Computed values

- Ac5RuS4 (space group C2/m, No. 12), (010)-oriented surface: RPBE adsorption energy of N by RPBE -1.05 eV
- Al2Ba7Bi (space group Cmc2_1, No. 36), (010)-oriented surface: RPBE adsorption energy of N by RPBE -1.40 eV
- Nb2O3V (space group P4/mmm, No. 123), (001)-oriented surface: RPBE adsorption energy of N by RPBE -2.00 eV
- Dy2Ru2Sn (space group Immm, No. 71), (001)-oriented surface: RPBE adsorption energy of N by RPBE -0.92 eV
- As2Co2La (space group I4/mmm, No. 139), (103)-oriented surface: RPBE adsorption energy of N by RPBE 0.56 eV
- Ba2Zn (space group I4/mmm), (001) surface: RPBE adsorption energy of N by RPBE -0.10 eV
- MnNi4Zr (space group F-43m, No. 216), (111)-oriented surface: RPBE adsorption energy of N by RPBE -0.73 eV
- LaSi (space group Cmcm, No. 63), (010)-oriented surface: RPBE adsorption energy of N by RPBE -0.79 eV